- SnCl4 adsorbed on H-terminated Si(100)-(2×1) with one H per dimer atom, coverage 0.85 per nm², intact: r2SCAN+rVV10 (remark: at best metastable, as a reacted form is lower in r2SCAN+rVV10) shortest nonbonded Sn···H distance between adsorbate Sn and surface H 3.02 Å, largest change in tin-chlorine bond length on adsorption 0.006 Å
- HfO2/SiO2 on strained Si0.75Ge0.25(001) with the in-plane lattice constant of Si, mean line of the regular Si atoms inside the amorphous SiO2 on the channel's lower face in a stack: r2SCAN ΔSCF on HSE06 geometries (remark: one small model of the interface; the alloy is an ordered stand-in; the frozen core made Si's shifts 12% too large in test molecules; includes this model's interface dipole) Si 2p core-level shift with respect to the mean binding energy in the Si0.75Ge0.25 interior 4.02 eV
- HfSiO4 (I41/amd), vacancy of O, net spin 0 μB at charge -2 and 1 μB at charge -3: HISS + one-dimensional multiphonon theory with HSE06 coupling (remark: the spin is unsure; a lower electronic state was found; the repulsion is overstated; such values missed their lab check badly, and real capture can be far faster) direct MPE electron capture cross section at 300 K (initial charge -2) 4.9e-23 cm²
- Os2Al3 (No. 139), Al vacancy, the 2a Al site: RPBE + dilute-defect thermodynamics (remark: not checked against measurements) effective defect formation energy in the stoichiometric compound at low temperature 3.51 eV
- a free-standing (100) film of 6 cation layers cut from monoclinic (P21/c) HfO2, with 2 H2O taken up on each face per 27 Å² cell: r2SCAN+rVV10 (remark: the same calculation in HSE06 missed its lab check; sensitive to the arrangement of H; the k-mesh can miss a band edge) depth of the bulk valence band maximum below the average of the two surface vacuum levels 7.16 eV
- hydroxylated α-cristobalite SiO2(101) (single silanols, 4.9 OH/nm²), N atom (in C4H12N2Si; bonded to 2 C and Si) of the adsorbed product of the step O-SiH(NMe2)2* + H → O-Si(NMe2)2* + H2 (earlier: SiH(NMe2)3 binds at O-H and loses NMe2 as HNMe2), coverage 0.61 per nm²: PBEsol ΔSCF on r2SCAN+rVV10 geometries (remark: not checked against measurements; the product may have lower forms) ΔBE(N 1s) vs. N bonded to 2 C and Si in SiH(NMe2)3(g) 0.35 eV
- yttrium–xenon neutral-atom pair in isolation, lowest electronic state found, head-on collision, by centre-of-mass energy: scalar-relativistic MP2 (remark: not checked against measurements; less sure, as one determinant describes the pair poorly) distance of closest approach r_0 at E = 10 eV 1.985 Å
- reaction MoH2(Cp)* → MoH(Cp)* + H* on Mo(321): harmonic transition-state theory on RPBE//rev-vdW-DF2 (remark: the barrier may be far too high, as the path may not begin at the reactant's lowest pose) log10 k_fwd (s⁻¹) at 200 °C 13.0, log10 k_fwd (s⁻¹) at 300 °C 13.1, log10 k_fwd (s⁻¹) at 400 °C 13.1, log10 of the reverse rate constant in s⁻¹ at 300 °C, per site at unit coverages 10.9
- amorphous indium gallium zinc oxide with an atomic ratio of In:Ga:Zn = 1:1:4, O atom (bonded to 3 Zn; 3.20 Å from the defect) at an O vacancy holding one H (charge +1; as H on metal; the missing O was bonded to 1 In and 3 Zn; nearest metals Zn at 1.7 Å, Zn at 1.9 Å, In at 2.2 Å, Zn at 2.5 Å and Ga at 3.6 Å): HSE06 on r2SCAN geometries (remark: such values missed their lab check; a learned potential made the glass) ¹⁷O quadrupolar coupling constant C_Q 4.48 MHz
- MgO in the rock-salt structure with Be occupying 2 of the 16 Mg sites in the cell, one quasi-random cell, (111) film at 0% biaxial strain, space group Cm, pseudocubic axes a ≤ b ≤ c, single domain at 0 K and fixed strain: DFT (LDA) (remark: the same calculation in r2SCAN+rVV10 missed its lab check; r2SCAN+rVV10 misses the rise in permittivity seen in real (Be,Mg)O films) ⟨ε_s⟩ 9.85, static dielectric constant perpendicular to the film 9.58, static relative permittivity along the a axis 9.59, static ε_r along b 9.60, static permittivity ε_c 10.4
- non-crystalline InGaZnO4 formed by cooling at 270 kelvin per picosecond, O atom (bonded to 2 Ga and 1 Zn; to 1 In, 1 Ga and 1 Zn without the defect; 2.57 Å from the defect) at an O vacancy holding one H (charge -1; as H on metal; the missing O was bonded to 2 In, 1 Ga and 1 Zn; nearest metals Zn at 1.8 Å, In at 1.8 Å, Ga at 1.9 Å, In at 2.7 Å and Ga at 3.3 Å): HSE06 on r2SCAN geometries (remark: such values missed their lab check; a learned potential made the glass; it may ionize in a larger cell; metals trap two of the electrons, and in HSE06 such forms are almost never as stable as charge +1; includes a lasting rearrangement of the glass) ¹⁷O quadrupolar coupling constant C_Q 4.82 MHz
- Al(CH2CHCH2)I2* → AlI2* + CH2CHCH2* on Al/Ir-terminated IrAl(110): rev-vdW-DF2 (remark: this method missed its lab check) intrinsic activation energy of the surface step, from the adsorbed reactant 1.00 eV, transition-state energy relative to the gas-phase reactant -2.72 eV